Simulation summary

At the HSE06 hybrid DFT level, Mg2Pd2Y (No. 139) shows an atomic volume of 20.3 Å³/atom.